First-principles data

- P42/nmc tetragonal HfO2, Gd on 12.5% of cation sites, compensating O vacancies on 3.12% of O sites, on a (001) polar-phase template at +2% epitaxial strain, in its own energetically favored orientation, one Hf28Gd4O62 quasirandom configuration: r²SCAN (remark: not checked against measurements; the tetragonal cell is distorted, and is tetragonal only on average) shortest edge of the pseudocubic cell 5.100 Å, middle edge of the pseudocubic cell 5.179 Å, longest edge of the pseudocubic cell 5.379 Å
- HfCp(NMe2)3 adsorbed on bare rutile TiO2(110), coverage 0.87 per nm², reacted: split into HfC9H17N2 (on O and Ti) and C2H6N (on Ti), 1 Hf-N bond opened: r2SCAN+rVV10 (remark: not checked against measurements; depends on the slab's thickness; other products may be lower) reactive adsorption energy from the gas (negative if exothermic) -2.85 eV